Simulation summary

DD-PBE0 on HSE06 geometries gives the N_O defect in rutile GeO2 in P42/mnm (charge +2, spin 1/2, about C1 symmetry, nucleus: Ge with 6 O at 1.81 to 1.98 Å, 2.72 Å from the atom with the most spin) (remark: this charge is never the stable one; the isotropic part lacks core polarization) an isotropic component of the germanium-73 hyperfine tensor of -11.8 MHz and a uniaxial part (A∥ − A_iso)/2 of the Ge-73 hyperfine tensor of -1.02 MHz. hybrid DFT (HSE06) gives the B_Ge–Vac_Ge center in Ge (at the measured lattice, charge 0, spin 1/2, about Cs symmetry, nucleus: Ge with 3 Ge at 2.47 to 2.54 Å, 3.61 Å from the atom with the most spin, mean of 2 alike) (remark: sensitive to the k-mesh; rough, as it's sensitive to the k-mesh; the isotropic part lacks core polarization) an isotropic component of the germanium-73 hyperfine tensor of -34.2 MHz and a uniaxial part (A∥ − A_iso)/2 of the Ge-73 hyperfine tensor of -1.15 MHz. hybrid DFT (HSE06) gives the H_i defect in zinc-blende Si0.5Ge0.5 in F-43m (an ordered alloy, charge 0, spin 1/2, about C3v symmetry, nucleus: Ge with 4 Si at 2.41 to 2.75 Å, with the most spin) (remark: this charge is never the stable one; probably depends on the cell's size; sensitive to the k-mesh; the isotropic part lacks core polarization) an isotropic component of the germanium-73 hyperfine tensor of -66.7 MHz and a uniaxial part (A∥ − A_iso)/2 of the Ge-73 hyperfine tensor of -11.8 MHz. PBEsol on HSE06 geometries predicts that C on Si's site next to Ge on Si's site in α-quartz SiO2 in P3221 (charge -1, spin 1/2, about C1 symmetry, nucleus: Ge with 4 O at 1.80 to 2.00 Å, part of the defect and with the most spin) (remark: this charge is never the stable one; the isotropic part lacks core polarization) has an isotropic component of the germanium-73 hyperfine tensor of -833 MHz and a uniaxial part (A∥ − A_iso)/2 of the Ge-73 hyperfine tensor of -9.65 MHz.